DFT results

crystal & symmetry & case & method & remark & result \\
\hline
4H-SiC & P63mc & Ca on Si's site, on the quasi-cubic site of Si, net spin 2 μB at charge 0 and 1 μB at charge -1 & HISS + one-dimensional multiphonon theory with HSE06 coupling & the spin is unsure; from an extrapolated curve; other routes probably dominate; such values missed their lab check badly, and real capture can be far faster & direct multiphonon hole capture cross-section at 300 K, charge state -1 1.6e-16 cm² \\
the reaction Mo(N(CH3)2)4* + H* → Mo(N(CH3)2)3* + HN(CH3)2* on Si-terminated tetragonal MoSi2(112) & - & - & harmonic transition-state theory on rev-vdW-DF2 & this method missed its lab check on barriers; the path may rise further; only an estimate, as no saddle converged & log10 of the forward rate constant in s⁻¹ at 200 °C, per site at unit coverages 2.8; log10 of the forward rate constant in s⁻¹ at 300 °C, per site at unit coverages 4.2; log10 of the forward rate constant in s⁻¹ at 400 °C, per site at unit coverages 5.1; lg(k_rev/s⁻¹) at 300 °C, site-normalised, unit coverages -22.1 \\
CO adsorption on diamond(100)-(2 × 1) with both dimer atoms each bearing one H & - & adsorbed as the whole molecule, 0.99 per square nanometre & r2SCAN+rVV10 & - & closest nonbonded contact between adsorbate C and surface H 2.80 Å; largest change in carbon-oxygen bond length on adsorption 0.001 Å \\
rutile TiO2 & - & (110) film at +2% biaxial strain, space group Ima2, the ideal rutile cell's axes a ≤ b, single domain at 0 K and fixed strain & r2SCAN+rVV10 with PBEsol's Born charges and ε∞ & this method missed its lab check; functionals disagree on how polar it is; the cell is polar, so this may be a frozen ferroelectric's response; undoped rutile TiO2 comes out much too soft & lowest principal value of the static dielectric constant κ 137; intermediate principal static dielectric constant 170; maximum principal static relative permittivity 1360 \\
gaseous RuBr(CO)4 & - & name: bromotetracarbonylruthenium & ωB97M-V//ωB97X-D3(BJ) & not checked against measurements & vertical IP 7.81 eV; adiabatic ionisation potential (AIP) 7.50 eV; EA_vert 2.12 eV; adiabatic electron affinity (AEA) 2.67 eV; VDE of the anion 3.74 eV \\
cesium–hafnium neutral-atom pair in isolation & - & pair energy minus the sum of the isolated-atom energies, lowest state found & scalar-relativistic LDA & not checked against measurements & pair interaction energy at an interatomic distance of 0.9 Å 473.9 eV; pair interaction energy at an interatomic distance of 1 Å 304.9 eV; pair interaction energy at an interatomic distance of 1.1 Å 200.1 eV \\
the gas-phase reaction ScCl2(NiPr2) → ScCl2 + NiPr2 & - & - & a collision-limit estimate on ωB97M-V//PBE0-D3(BJ) & not checked against measurements; unsure, as CCSD(T) disagrees & log10 of an upper bound on the high-pressure rate constant in s⁻¹ at 200 °C -22.0; log10 of an upper bound on the high-pressure rate constant in s⁻¹ at 300 °C -14.7; log10 of an upper bound on the high-pressure rate constant in s⁻¹ at 400 °C -9.6 \\
non-crystalline InGaZnO4 formed by cooling at 3 kelvin per picosecond & - & O atom (bonded to 1 In, 2 Ga and 1 Zn; 2.87 Å from the defect) at an O vacancy holding one H (charge +1; as H on metal; the missing O was bonded to 2 In and 1 Ga; nearest metals Ga at 1.8 Å, In at 2.0 Å, In at 2.4 Å, Zn at 3.2 Å and Zn at 3.3 Å) & LAK on r2SCAN geometries & such values missed their lab check; a learned potential made the glass & electric quadrupole coupling constant C_Q of the O-17 nucleus -0.86 MHz \\
V_N in a stack of (001) m-HfO2 between (001) TaN electrodes & - & located in the electrode at a distance of 4.2 Å from interface #1, CN = 6 (Ta), areal concentration 7.5×10¹³ cm⁻² & r2SCAN meta-GGA & one site in one model; only its sign was checked against measurements & ΔSBH for electrons (positive = increase in effective work function) -0.02 eV \\
an O vacancy near the interface of amorphous Al2O3 on amorphous InGaZn4O7 & - & 0.7 Å into the amorphous Al2O3 from interface 1, total charge +2, reaction: H in the O vacancy + H on a nearby anion → the vacancy + H2 & HSE06 hybrid DFT & one path at one site in one model; the H2 is bound to the site; not checked against measurements & reverse barrier 0.58 eV \\
gas-phase reaction e + SiCl2(OH)2 → SiCl(OH)2 + Cl⁺ + 2e & - & - & CCSD(T)//ωB97X-D3(BJ) & not checked against measurements & thermodynamic threshold energy at 0 K 17.84 eV \\
bilayer H-MoTe2 at 0° twist with the stacking sequence AbA BcB & - & with -1% biaxial strain applied, stacking notation starts at the bottom, capitals mark anions & r2SCAN+rVV10 & not checked against measurements & areal density of electrons transferred from the bottom to the top layer 1.36 ×10¹² cm⁻² \\
the gas-phase dissociative ionization e⁻ + SOF2 → SOF⁺ + F + 2 e⁻ & - & - & PBE0-D3(BJ)//ωB97X-D3(BJ) & not checked against measurements & thermodynamic threshold energy at 0 K 13.84 eV \\
single Zr atom on freestanding 1H-WS2 monolayer with an S divacancy formed by removing the top and bottom S atoms of one column & - & transition-state structure for through-plane migration across the sheet & r2SCAN+rVV10 & - & distance from the sheet's mid-plane 0.00 Å; Bader charge of Zr 1.27 e; site-projected moment of Zr (Hirshfeld scheme) 0.00 Bohr magnetons; M_tot 0 Bohr magnetons; shortest Zr–W interatomic distance 2.42 Å; shortest Zr–S interatomic distance 2.74 Å \\
clean GaAs(110) & - & neutral Si atom on Ga's site, 1.35 nm² cell & HSE06-D3(BJ)//r2SCAN+rVV10 & r2SCAN+rVV10 missed its lab check; its electronic state is in doubt; may include the trapping of the dopant's carrier & energy change on moving the atom from the sixth layer to the top layer -0.88 eV; ΔE_seg from layer 6 to layer 2, negative when the atom prefers layer 2 -0.51 eV; ΔE_seg(L6→L3), negative for favourable segregation -0.27 eV; segregation energy from the sixth to the fourth atomic layer, negative if favourable -0.23 eV \\
indium–iridium neutral-atom pair in isolation & - & energies in the center-of-mass system, collision at zero impact parameter, lowest state found & scalar-relativistic ωB97M-V & not checked against measurements; lacks spin-orbit coupling, which matters here & r_min(E = 1 eV) 1.990 Å; r_min(E = 3 eV) 1.906 Å; r_min(E = 10 eV) 1.738 Å; r_min(E = 30 eV) 1.517 Å; r_min(E = 100 eV) 1.245 Å \\